Calculated properties

crystal; space group; theory; remark; result
Mn3O2F4; P42/mnm; r²SCAN+U; without LO-TO splitting; top optical phonon 678 cm-1
MgInAlS4; I-4; DFT-r2SCAN; signs depend on the cell's orientation; "piezoelectric strain coefficient (d14) 8.3 pC/N; piezoelectric strain coefficient (d15) 0.4 pC/N; piezoelectric strain coefficient (d31) 0.1 pC/N; piezoelectric strain coefficient (d36) 11.4 pC/N"